First-principles data

Formula; Symmetry; System; Method; Remark; Defect formation enthalpy ΔHf [eV]
monoclinic Ba2Mg2Ga; No. 15; neutral Ga_Mg defect, relative to the pure elements, supercell of 40 atoms; SevenNet-l3i5 (machine-learned potential); doubtful: it relaxed to a cell whose proportions differ from the given one's by over 8%; -0.57
rhombohedral Ti2AgAl3; No. 166; neutral He_i defect, relative to the pure elements, supercell of 24 atoms; DFT (PBEsol); -; 2.41
rhombohedral Nb3Mo4; No. 160; neutral Mo_Nb defect (site 3 of 3), 28-site supercell, μ_Mo at the Mo-rich limit; hybrid DFT (HSE06); doubtful: it includes the strain energy of another functional's geometry; -0.11
trigonal GaAlBP3; No. 156; neutral B_Ga defect, relative to the pure elements, supercell of 54 atoms; PET-OMat-S (machine-learned potential); -; 0.26